First-principles data

We ran LDA on tetragonal LiSc2AuO2Te2 (space group P-4m2, No. 115) and found that its electronic density of states near the Fermi level (within about 0.2 eV) is 0.115 states/eV per atom.
When rhombohedral VSn2Se6 (space group R-3, No. 148) is calculated with LDA (remark: not the ground state; doubtful), the electronic density of states near the Fermi level (within about 0.2 eV) is 0.504 states/eV per atom.
When tetragonal Y2Hf2GeSi (space group P4mm, No. 99) (cell parameters taken from Y2Ti2GeSi) is calculated with r²SCAN, the electronic density of states near the Fermi level (within about 0.2 eV) is 0.727 states/eV per atom, the Drude ħω_p (rms average over x, y and z) is 3.077 eV, the Drude plasma energy ħω_p along the c axis is 1.920 eV, the ρ × λ (directional average) is 17.80 10⁻¹⁶ Ω m², the basal-plane ρλ is 14.07 10⁻¹⁶ Ω m² and the ρ × λ parallel to the c axis is 37.98 10⁻¹⁶ Ω m².
When Ta3Sn (space group Pm-3n) is calculated with r²SCAN, the electronic density of states near the Fermi level (within about 0.2 eV) is 1.119 states/eV per atom.
We ran HSE on tetragonal TiZr2Al (space group I4/mmm, No. 139) and found that its electronic density of states near the Fermi level (within about 0.2 eV) is 0.670 states/eV per atom and its Fermi-surface average of vF is 3.887 10⁵ m/s.
When triclinic AgBi3Se6 (space group P-1, No. 2) is calculated with r²SCAN, the electronic density of states near the Fermi level (within about 0.2 eV) is 0.277 states/eV per atom.
When orthorhombic Hf2SiGe (space group Amm2, No. 38) is calculated with GGA-PBEsol, the electronic density of states near the Fermi level (within about 0.2 eV) is 0.254 states/eV per atom, the Hill shear modulus is 84.37 GPa, the isotropic Young's modulus in the Voigt–Reuss–Hill (VRH) scheme is 213.2 GPa, the Drude ħω_p (rms average over x, y and z) is 3.474 eV, the ρ × λ (directional average) is 26.16 10⁻¹⁶ Ω m² and the polycrystalline Poisson's ratio ν (Hill average) is 0.264.
We ran optB86b-vdW on cubic Co3CuN (space group Pm-3m, No. 221) and found that its electronic density of states near the Fermi level (within about 0.2 eV) is 1.342 states/eV per atom, its spin polarization near EF is -65.28 % and its max. atomic spin moment ms is 1.282 Bohr magnetons.